Relaxed structures from a DFT study of these cases, among others:
- the reaction HBr(g) → HBr(surface, split or whole) on initially bare α-Al2O3(1-102), after adsorbing 0.8 HBr per nm²
- the reaction HBr(g) → HBr(surface, split or whole) on initially bare α-Al2O3(1-102), after adsorbing 1.6 HBr per nm²
- the removal of one surface atom as H2O(g) on initially bare α-Al2O3(1-102), after adsorbing 1.6 HBr per nm²
- the reaction HBr(g) → HBr(surface, split or whole) on initially bare α-Al2O3(1-102), after adsorbing 4.1 HBr per nm²
- the removal of one surface atom as AlBr3(g) on initially bare α-Al2O3(1-102), after adsorbing 4.1 HBr per nm²
- the removal of one surface atom as H2O(g) on initially bare α-Al2O3(1-102), after adsorbing 4.1 HBr per nm²
- the reaction HBr(g) → HBr(surface, split or whole) on initially bare α-Al2O3(1-102), after adsorbing 6.6 HBr per nm²
- the removal of one surface atom as AlBr3(g) on initially bare α-Al2O3(1-102), after adsorbing 6.6 HBr per nm²

They can include metastable forms and reference structures, such as a clean host or a free molecule. Learned potentials proposed many of the starting structures, and made any amorphous part.

The surface at one coverage (Al60Br15H15O90), relaxed in r2SCAN+rVV10 with the first 50 atoms held:
180
Lattice="10.7983 0 0 0.6738 11.2722 0 0 0 28" pbc="T T F"
O 1.942 0.214 2
O 6.597 0.615 2
O 8.556 2.468 2
O 2.412 2.869 2
O 4.371 4.723 2
O 9.026 5.123 2
O 10.985 6.977 2
O 4.841 7.378 2
O 6.8 9.231 2
O 0.657 9.632 2
Al 8.32 0.701 2.405
Al 1.066 1.7 2.405
Al 4.136 2.955 2.405
Al 7.68 3.955 2.405
Al 10.75 5.21 2.405
Al 3.495 6.209 2.405
Al 6.565 7.464 2.405
Al 10.109 8.464 2.405
Al 2.38 9.719 2.405
Al 5.924 10.718 2.405
O 10.227 0.906 2.92
O 4.373 1.151 2.92
O 6.042 3.16 2.92
O 10.987 3.405 2.92
O 1.858 5.415 2.92
O 6.802 5.66 2.92
O 8.472 7.669 2.92
O 2.617 7.914 2.92
O 4.287 9.924 2.92
O 9.231 10.169 2.92
Al 2.884 0.315 3.686
Al 6.163 1.457 3.686
Al 9.498 2.569 3.686
Al 1.979 3.712 3.686
Al 5.314 4.824 3.686
Al 8.592 5.966 3.686
Al 1.129 7.078 3.686
Al 4.408 8.221 3.686
Al 7.743 9.333 3.686
Al 11.021 10.475 3.686
O 7.975 1.323 4.135
O 1.775 1.754 4.135
O 3.791 3.577 4.135
O 8.389 4.008 4.135
O 10.404 5.831 4.135
O 4.204 6.263 4.135
O 6.22 8.086 4.135
O 10.818 8.517 4.135
O 2.035 10.34 4.135
O 6.633 10.772 4.135
O 5.494 1.722 5.417
O 10.092 2.146 5.407
O 1.304 3.975 5.416
O 5.917 4.404 5.402
O 7.931 6.235 5.413
O 1.716 6.661 5.406
O 3.733 8.496 5.411
O 8.336 8.914 5.41
O 10.354 10.732 5.416
O 4.15 11.171 5.414
Al 8.609 0.917 5.793
Al 1.096 2.049 5.811
Al 4.413 3.178 5.796
Al 7.718 4.31 5.802
Al 11.038 5.439 5.792
Al 3.519 6.561 5.798
Al 6.849 7.696 5.792
Al 10.136 8.829 5.805
Al 2.666 9.958 5.797
Al 5.953 11.075 5.81
O 3.657 4.838 6.448
O 7.101 0.088 6.511
O 1.24 0.338 6.529
O 2.913 2.337 6.514
O 7.864 2.601 6.504
O 9.536 4.603 6.511
O 5.344 6.856 6.465
O 10.29 7.119 6.51
O 1.162 9.113 6.52
O 6.102 9.37 6.509
Al 6.367 1.778 7.189
Al 9.628 2.906 7.236
Al 2.195 4.028 7.188
Al 5.451 5.164 7.19
Al 8.802 6.294 7.178
Al 1.27 7.422 7.241
Al 4.614 8.524 7.176
Al 11.234 10.76 7.229
Al 3.025 0.659 7.271
Al 7.864 9.67 7.256
O 4.846 0.535 7.601
O 9.485 0.963 7.557
O 0.643 2.796 7.578
O 5.307 3.236 7.567
O 7.272 5.063 7.575
O 1.118 5.497 7.579
O 3.084 7.298 7.567
O 7.709 7.74 7.563
O 9.683 9.576 7.605
O 3.545 9.993 7.579
O 6.986 1.342 8.842
O 4.663 5.386 8.792
O 5.224 8.068 8.814
O 2.757 3.602 8.858
O 9.386 5.858 8.854
O 1.002 10.296 8.92
O 2.249 0.888 8.98
O 8.847 3.142 8.961
O 0.501 7.66 8.961
O 7.101 9.898 9.007
Al 8.697 1.122 9.163
Al 4.506 3.554 9.197
Al 11.11 5.663 9.189
Al 6.933 7.927 9.211
Al 2.755 10.141 9.192
Al 5.598 0.363 9.331
Al 1.347 2.571 9.286
Al 7.973 4.852 9.266
Al 3.907 6.973 9.254
Al 10.307 9.313 9.361
O 4.598 1.824 9.877
O 0.365 4.024 9.906
O 2.887 8.445 9.906
O 7.006 6.264 9.978
O 9.385 10.808 10.009
O 8.655 8.364 10.061
O 10.206 1.586 10.186
O 4.031 10.623 10.446
O 1.487 6.137 10.549
Al 9.789 3.29 10.647
O 5.653 4.022 10.616
H 8.905 7.628 10.635
Al 1.413 7.882 10.573
Al 3.226 1.127 10.676
Al 7.973 10.018 10.749
H 10.515 0.91 10.814
O 1.869 2.181 11.021
O 8.411 4.36 10.984
O 4.192 6.342 11.013
H 4.391 9.932 11.026
H 5.987 3.274 11.138
O 6.708 11.227 11.089
H 1.774 5.499 11.225
Al 5.859 5.739 11.202
O 10.95 8.916 11.158
H 1.935 2.888 11.686
H 8.53 5.005 11.702
H 3.877 6.891 11.748
Br 6.152 8.4 11.919
O 3.942 1.198 12.394
O 10.279 3.13 12.434
O 8.771 9.924 12.455
Al 5.613 0.639 12.64
Al 10.51 9.68 12.657
Br 7.279 2.218 12.845
H 10.276 2.205 12.754
O 6.363 5.416 12.944
Br 0.408 0.227 12.972
H 6.552 4.457 13.046
Br 9.91 6.159 12.975
Br 2.632 8.257 13.051
H 3.445 1.38 13.209
Br 2.427 4.464 13.161
H 8.182 9.825 13.228
Al 10.968 4.215 13.685
O 10.667 8.877 14.243
H 9.847 8.48 14.625
Br 6.238 10.733 14.569
Al 6.48 5.996 14.737
Al 1.396 8.413 15.108
Br 7.859 7.772 15.317
Br 4.431 6.543 15.52
Br 10.745 3.124 15.644
Br 3.615 2.112 15.732
H 2.332 2.754 15.841
Br 7.269 4.149 15.787
Br 8.663 0.018 16.217
Br 0.9 6.535 16.241
Br 2.31 10.099 16.296
H 10.741 11.134 16.46
